Simulation summary

With r²SCAN+U, we obtain for K$_2$CeMnO$_4$ in P2/m an electron m* (∥ b) of 9.5 m0. Calculations on C$_9$H$_{17}$B$_9$FeO$_2$ in P$\bar{1}$ with HSE06 yield a computed smallest direct gap of 3.92 eV and a bandgap calculated with spin–orbit coupling (SOC) of 3.89 eV. With r²SCAN, we obtain for CaNiRhP$_2$ in I$\bar{4}$m2 a Bader volume averaged over Ca sites of 12.0 Å³, a Bader volume averaged over Ni sites of 12.1 Å³, a Bader volume averaged over Rh sites of 16.9 Å³ and a Bader volume averaged over P sites of 16.8 Å³. With r²SCAN, we obtain for Mg2GaCrN4 in Pmn21 a computed smallest direct gap of 0.57 eV. With r²SCAN, we obtain for Hf$_2$Ir$_3$Sn$_2$ in R3m a net spin moment of 0.14 μB per atom. With HSE06, we obtain for K$_2$Ca$_2$BiP in P4mm a computed energy gap of 1.66 eV. Calculations on LiInVCl$_6$ in P$\bar{3}$1c with r²SCAN+U shifted to the HSE06 gap yield a long-wavelength index of refraction of 1.85, an optical dielectric constant of 3.41, a refractive index at 589 nm of 1.90, a long-wavelength refractive-index anisotropy of 0.057, a Δn at 589 nm of 0.083 and an Abbe number V$_d$ of 18. Calculations on Pt$_2$ZnAl in I4/mmm with r²SCAN yield a zz component of the Zn electric-field-gradient tensor in its principal axis system of -2.10 ×10²¹ V/m², a Zn-site field-gradient asymmetry parameter of 0.00, a Zn quadrupolar coupling magnitude of 6.21 MHz, a Zn NQR frequency ν$_{NQR}$ (highest line) of 1.86 MHz, a zz component of the Al electric-field-gradient tensor in its principal axis system of -0.95 ×10²¹ V/m² and an Al-site field-gradient asymmetry parameter of 0.00. Calculations on PbBiCu$_4$FeS$_6$ in Pmc2$_1$ with r²SCAN + spin-orbit coupling yield a magnetocrystalline anisotropy energy per unit volume of 0.31 MJ/m³ and a magnetocrystalline anisotropy energy of 0.48 meV per magnetic atom. Calculations on CaTa$_2$O$_6$ (calcium metatantalate) in C2/m with r²SCAN yield an elastic stiffness C44 of 53.7 GPa, an elastic stiffness C55 of 71.5 GPa, an elastic stiffness C66 of 51.0 GPa, an elastic stiffness C15 of 27.7 GPa, an elastic stiffness C25 of 6.5 GPa and an elastic stiffness C35 of 0.3 GPa. Calculations on NbFe in Pm-3m with r²SCAN yield a colour parameter L* of 77, an a* coordinate in CIELAB color space of 0.00, a colour coordinate b* of -2 and a metric chroma C*$_{ab}$ of 2. Calculations on Ca$_2$Au$_6$Sn$_3$ in P$\bar{6}$2m with r²SCAN yield a zz component of the Ca electric-field-gradient tensor in its principal axis system of 0.83 ×10²¹ V/m², a Ca-site field-gradient asymmetry parameter of 0.00, a Ca quadrupolar coupling magnitude of 0.822 MHz and a Ca NQR frequency ν$_{NQR}$ (highest line) of 0.176 MHz.